Formula, Space group, System, Theory, Result
GaCu2BSe4, I-4, -, r2SCAN meta-GGA, r2SCAN high-frequency relative permittivity 8.99
InHg2CuS4, I-42m, (101) surface plane, r2SCAN meta-GGA, surface energy per unit area 0.34 J/m^2